Simulation summary

| Compound | Space group | Functional | Remark | E_form [eV/atom] |
|---|---|---|---|---|
| InCuBr₄ | #12 | SCAN | doubtful: it includes the strain energy of another functional's geometry | -0.8 |